Simulation summary

Zr-V-Mo compound ZrV2Mo3 (Cmmm), lattice parameters set to TiV2Mo3 values | r²SCAN | e-ph coupling constant 0.602 | electron mean free path (EMFP) at 300 K 5.446 nm
bcc W, +2.25% strain along [110], no Poisson relaxation | PBEsol | e-ph coupling constant 0.304 | electron mean free path (EMFP) at 300 K 16.29 nm; vs measured: unstrained W (Im-3m): electron–phonon coupling constant = 0.26 (femtosecond pump-probe reflectivity)
Ti-Zr-Ru compound Ti3ZrRu4 (Pmmm), lattice parameters set to Ti3NbRu4 values | r²SCAN | e-ph coupling constant 0.150 | electron mean free path (EMFP) at 300 K 32.29 nm
Cu-Pd-In compound CuPdIn (C2/m) | r²SCAN | e-ph coupling constant 0.394 | electron mean free path (EMFP) at 300 K 10.41 nm